First-principles data

BEEF-vdW, on RPBE's structures gives the (001) surface of HfSiAs [P4/nmm] (slab: large) an E_ads(H) from BEEF-vdW of -0.22 eV. BEEF-vdW, on RPBE's structures gives a (0001) slab of C40 niobium disilicide (slab: large) an E_ads(H) from BEEF-vdW of -0.24 eV. BEEF-vdW, on RPBE's structures predicts that the (010) surface of Ir3AuSn4 [Pmn21] (slab: large) has an E_ads(H) from BEEF-vdW of -0.02 eV, an E_ads(S) from BEEF-vdW of -0.16 eV and a BEEF-vdW adsorption energy of H relative to that of S of 0.14 eV. BEEF-vdW, on RPBE's structures predicts that a (301) slab of Ti2NbPt6 [Immm, No. 71] (slab: large) has an E_ads(H) from BEEF-vdW of -0.28 eV.